First-principles data

- GaAl5As6 [Pmm2], +3% biaxial strain in the (001) plane, other dimensions held: HSE06@PBE computed lowest direct bandgap 1.596 eV
- AuCu3-type YTl3 [Pm-3m]: MACE-MPA-0 (machine-learned potential) speed of sound (longitudinal, polycrystalline) 2.687 km/s, polycrystalline transverse sound velocity 1.424 km/s, Debye temperature ΘD from the average sound velocity 157.4 K
- WTiLi₂O₆ [No. 146], +2.4% uniaxial strain along [0001], other dimensions held: MACE-MPA-0 (machine-learned potential) energy relative to the unstrained structure 3.626 meV atom⁻¹, σ (uniaxial, tension positive) 4.537 GPa
- Cu₂PdAuCe₄ [No. 47]: DFT (PBE) volume 21.6 Å^3/atom